AcBiAs<sub>2</sub> in Pm
functional: r2SCAN+rVV10
effective mass of holes in the b direction: 0.14 mₑ
m<sub>h</sub>* (⊥ bc plane): 0.26 mₑ
hole effective mass along c: 1.4 mₑ

ZrCo2Zn20 in Fd-3m
functional: DFT-r2SCAN
remark: metallic, and in good metals electrons carry most of the heat
K/G: 1.72
speed of sound (longitudinal): 5.12 km s⁻¹
transverse elastic wave velocity v<sub>t</sub>: 2.93 km s⁻¹
mean sound speed: 3.25 km s⁻¹
Debye temp.: 402 K
minimum phonon thermal conductivity: 1.1 W/(m·K)
measured: Debye temperature = 324 K (single crystal, calorimetric)

Mn3CAs in Cmcm
functional: DFT-r2SCAN
E<sub>form</sub>: -0.2 eV/atom

CeTiGe in P4/nmm
functional: DFT-r2SCAN
ħω_p: 2.44 eV
root-mean-square Fermi velocity: 2.13 ×10⁵ m/s
ρ<sub>0</sub> × λ: 19.9 ×10⁻¹⁶ Ω m²
minimum plasma frequency: 2.41 eV
ω<sub>p</sub>,max: 2.50 eV
ρλ product along the best axis: 19.3 ×10⁻¹⁶ Ω m²

Ta<sub>3</sub>InC<sub>2</sub> in P6<sub>3</sub>/mmc
functional: DFT-r2SCAN
color coordinate L*: 81
a*: -6
b* coordinate in CIELAB colour space: 1
C*: 6

MgPd2Ga in Cmcm
functional: DFT-r2SCAN
4d-projected electron count per Pd site in the occupied bands: 9.5
occupied Pd 4d band center relative to the Fermi level: -3.51 eV
4s-projected electron count per Ga site in the occupied bands: 1.2
occupied Ga 4s band center relative to the Fermi level: -7.25 eV
4p-projected electron count per Ga site in the occupied bands: 2.5
occupied Ga 4p band center relative to the Fermi level: -3.64 eV

Mg5Ag5Zn2 in R-3m
functional: DFT-r2SCAN
optical absorption per unit volume of a small spherical particle in water between 400 and 700 nm: 15 μm²/μm³
optical absorption per unit volume of a small spherical particle in water between 700 and 1350 nm: 2.0 μm²/μm³

C10H20Cl2CuN4O10 in P-1
functional: r2SCAN+rVV10
site-resolved magnetic moment (Cu): 0.68 Bohr magnetons

NaHfCl14 in P1
functional: r2SCAN+rVV10
hole effective mass at 6° from the c axis: 11 mₑ
hole effective mass along a direction 13° from [1−10]: 21 mₑ
hole effective mass along a direction 24° from [110]: 35 mₑ

K<sub>3</sub>TlMn<sub>2</sub>Br<sub>8</sub> in P-3m1
functional: r2SCAN+U+rVV10
atomic volume: 37 Å³/atom

SrRh<sub>6</sub>Si<sub>4</sub> in P-6m2
functional: DFT-r2SCAN
shear elastic modulus: 92.8 GPa
E: 241 GPa
Poisson's ratio: 0.30
D<sub>calc</sub>: 8.39 g/cc
K: 199 GPa
universal anisotropy index (5G_V/G<sub>R</sub> + K<sub>V</sub>/K<sub>R</sub> − 6): 0.17

PdAuZnIn in F-43m
functional: DFT-r2SCAN
color coordinate L*: 73
a*: 7
b* coordinate in CIELAB colour space: -2
C*: 7

K<sub>2</sub>HgPo in Fm-3m
functional: r2SCAN+rVV10 shifted to the HSE06 gap
n(0): 2.65
optical permittivity ε<sub>opt</sub>: 7.02
refractive index at 589 nm: 3.41
threshold energy for direct absorption of 1 per micrometer: 2.15 eV
calculated excess of the optical onset over the energy gap: 0.14 eV
threshold energy for direct absorption of 10 per micrometer: 2.45 eV

FrLiCdTe2 in I-4m2
functional: r2SCAN+rVV10
4d-projected electron count per Cd site in the occupied bands: 10
Cd 4d-band center vs. VBM (occupied states): -8.15 eV
5s-projected electron count per Te site in the occupied bands: 1.8
Te 5s-band center vs. VBM (occupied states): -10.15 eV
5p-projected electron count per Te site in the occupied bands: 5.2
Te 5p-band center vs. VBM (occupied states): -1.37 eV

DyCoO3 in Pnma
functional: r2SCAN+U
E<sub>form</sub>: -2.6 eV/atom

Y<sub>8</sub>PSe<sub>3</sub>S<sub>4</sub> in R-3m
functional: DFT-r2SCAN
ρλ product along the least favorable axis: 23.6 ×10⁻¹⁶ Ω m²

SrAu2O4 in I41/a
functional: GW (G0W0@r2SCAN)
calculated band gap: 3.3 eV

C<sub>3</sub>H<sub>4</sub>FeO<sub>5</sub> in Pc
functional: r2SCAN+U+rVV10
minimum H–O interatomic distance: 0.97 Å
minimum H–C interatomic distance: 1.09 Å
minimum C–O interatomic distance: 1.24 Å
minimum Fe–O interatomic distance: 2.10 Å

BSeF in P3m1
functional: r2SCAN+rVV10
minimum B–F interatomic distance: 1.34 Å
minimum B–Se interatomic distance: 2.10 Å

Mn<sub>3</sub>O(SeO<sub>3</sub>)<sub>3</sub> in C2/m
functional: r2SCAN+U
bulk modulus B<sub>0</sub>: 45 GPa

Y<sub>3</sub>In<sub>5</sub>O<sub>12</sub> in Ia-3d
functional: DFT-r2SCAN
convex hull distance ΔE<sub>hull</sub>: 105 meV per atom
atomisation energy per atom: 5.43 eV/atom
D<sub>calc</sub>: 6.24 g/cc

Ti<sub>2</sub>VCo<sub>3</sub> in P4/mmm
functional: DFT-r2SCAN
optical absorption per unit volume of a small spherical particle in water between 400 and 700 nm: 7.2 μm²/μm³
optical absorption per unit volume of a small spherical particle in water between 700 and 1350 nm: 4.8 μm²/μm³

Ag12Ga3Sn in P4/mmm
functional: DFT-r2SCAN
Ag 4d projected DOS at the Fermi level (states/eV per Ag atom): 0.059
Ga 4s projected DOS at the Fermi level (states/eV per Ga atom): 0.12
Ga 4p projected DOS at the Fermi level (states/eV per Ga atom): 0.63
Sn 5s projected DOS at the Fermi level (states/eV per Sn atom): 0.11
Sn 5p projected DOS at the Fermi level (states/eV per Sn atom): 0.63

Sr<sub>2</sub>Co(OH)<sub>6</sub> in P2<sub>1</sub>/c
functional: r2SCAN+U
average spin moment m<sub>s</sub> per Co site including the moments it induces: 3 Bohr magnetons

Sr2Ag3Zn2 in C2/m
functional: DFT-r2SCAN
V<sub>zz</sub>(Sr): 3.51 ×10²¹ V/m²
Sr-site field-gradient asymmetry parameter: 0.81
absolute value of the nuclear quadrupole coupling constant of strontium: 25.9 MHz
highest ν<sub>NQR</sub>(Sr): 4.08 MHz
V<sub>zz</sub>(Zn): 5.09 ×10²¹ V/m²
Zn-site field-gradient asymmetry parameter: 0.03

AuTe2S in P-1
functional: r2SCAN+rVV10
calculated band gap with SOC: 0.00 eV

PdInF6 in P-1
functional: r2SCAN shifted to the HSE06 gap
calculated excess of the optical onset over the energy gap: 0.62 eV
threshold energy for direct absorption of 10 per micrometer: 3.40 eV
direct-transition absorption coefficient α(589 nm): 0.00 per μm
η<sub>max</sub> of an ideal 0.5 μm thick solar cell (direct transitions only): 4.1 %

YAuS<sub>2</sub> in P6<sub>3</sub>/mmc
functional: r2SCAN+rVV10 shifted to the HSE06 gap
n(0): 2.34
optical permittivity ε<sub>opt</sub>: 5.50
refractive index at 589 nm: 2.48
Δn(λ → ∞): 0.315
birefringence Δn at 589 nm: 0.366
Abbe coefficient: 13

Cs2CaCu3F12 in R-3m
functional: DFT-r2SCAN
calculated band gap: 0.0 eV

W<sub>6</sub>Mn<sub>6</sub>C in Fd-3m
functional: DFT-r2SCAN
V<sub>zz</sub>(W): 11.2 ×10²¹ V/m²
W-site field-gradient asymmetry parameter: 0.05
V<sub>zz</sub>(C): 0.33 ×10²¹ V/m²
C-site field-gradient asymmetry parameter: 0.00

MgScGaS<sub>4</sub> in Imma
functional: DFT-r2SCAN
minimum Ga–S interatomic distance: 2.28 Å
minimum Mg–S interatomic distance: 2.56 Å
minimum Sc–S interatomic distance: 2.56 Å

Zr<sub>2</sub>Rh<sub>5</sub>Pt in Pbam
functional: DFT-r2SCAN
density of states at the Fermi level: 0.64 per eV per atom